Simulation summary

Task: estimate the r2SCAN+rVV10 result for NbWB2 (Amm2).
Answer: density ρ 11.50 g/cc, signed distance to the hull of all other phases (positive above) -11 meV/atom, atomization energy per atom 7.59 eV atom⁻¹ and total DOS at the Fermi energy 0.36 per eV per atom

Q: What does HSE give for N2O4 (P21/c)?
A: The calculated Eg is 4.21 eV.

Task: estimate the r²SCAN result for CrIr₃ (#221).
Answer: bulk modulus B0 315 GPa

Task: estimate the r²SCAN result for Pt₅Cu₄ (#139).
Answer: bulk modulus B0 219 GPa

Task: estimate the r2SCAN+U result for the (011̄5) surface of SrMgFe₂Ti₂(PO₄)₆ (#146) (remark: perhaps lowered by a distortion).
Answer: surface energy γ 0.74 J m-2

Q: What does HSEsol give for Pb₇BeSn₂₄Te₃₂ (#160)?
A: The formation energy per atom is -0.30 eV atom⁻¹.

Task: estimate the r²SCAN result for the (023) surface of ScAl7N8 (Cm).
Answer: surface energy γ 2.19 J m-2

Q: What does r²SCAN give for HfNi2Si2 (I4/mmm)?
A: The shear modulus of elasticity is 86 GPa and the Young modulus is 224 GPa.

Q: What does RPBE give for the (101) surface of kesterite Cu₂ZnSnSe₄ (#82) (remark: relaxed again to a volume 9% larger than its try's)?
A: The Ead of H using RPBE is 0.54 eV.

Q: What does r²SCAN give for SrW₃₁ (#225)?
A: The minimum optical phonon frequency at q = 0 is 115 cm-1 and the maximum phonon frequency ω_max at the Gamma point (no NAC) is 250 cm-1.

Q: What does r2SCAN+U give for Ag₂NiAlF₇ (#74)?
A: The magnetization M is 0.00 μB/atom.
Measurements on it find a saturation moment per atom of 0.00755 μB (spontaneous moment, extrapolated to 0 K, magnetisation).

Q: What does r²SCAN give for MnNi2 (Immm)?
A: The formation energy per atom is -0.13 eV atom⁻¹.